{"formula": "B2 Nb5 P1", "sg": "Fmmm", "case": "As incorporated on the P sublattice (As_P), 1/4 substitution", "xc": "r2SCAN", "near-Fermi-level density of states (DOS, window half-width ≈ 0.4 eV) [states/eV per atom]": 0.267}
{"formula": "Au4 Ba5 Mg4", "sg": "P-1", "case": "Pb incorporated on the Mg sublattice (Pb_Mg), 1/8 substitution", "xc": "r2SCAN", "near-Fermi-level density of states (DOS, window half-width ≈ 0.4 eV) [states/eV per atom]": 0.628}
{"formula": "F2 Fe2 O1 Se2 Sr2", "sg": "I4/mmm", "case": "neutral Sr-site vacancy (V_Sr), 36-atom simulation cell", "xc": "r2SCAN+rVV10", "near-Fermi-level density of states (DOS, window half-width ≈ 0.4 eV) [states/eV per atom]": 0.228, "spin polarisation of the electronic states near the Fermi level [%]": -86.01, "total spin magnetic moment of the cell [μB]": 34, "maximum atom-resolved spin moment [μB]": 3.581}
{"formula": "Ge3 Sn5", "sg": "I-42m", "xc": "r2SCAN", "near-Fermi-level density of states (DOS, window half-width ≈ 0.4 eV) [states/eV per atom]": 0.052}
{"formula": "LaHfCo10", "sg": "Pmmm", "xc": "WC", "near-Fermi-level density of states (DOS, window half-width ≈ 0.4 eV) [states/eV per atom]": 1.399, "spin polarisation of the electronic states near the Fermi level [%]": -67.70, "maximum atom-resolved spin moment [μB]": 1.451}
{"formula": "As1 Ir4 La2 P3", "sg": "P-4m2", "case": "neutral interstitial Ir (Ir_i), 30-atom simulation cell", "xc": "r2SCAN", "near-Fermi-level density of states (DOS, window half-width ≈ 0.4 eV) [states/eV per atom]": 0.386}
{"formula": "B2 Ge1 Ir5 Mg2", "sg": "P4/mbm", "xc": "HSE06", "near-Fermi-level density of states (DOS, window half-width ≈ 0.4 eV) [states/eV per atom]": 0.112}
{"formula": "Ni5 Pd2 Pt1 Si4", "sg": "Pm", "xc": "optB86b-vdW", "near-Fermi-level density of states (DOS, window half-width ≈ 0.4 eV) [states/eV per atom]": 0.269}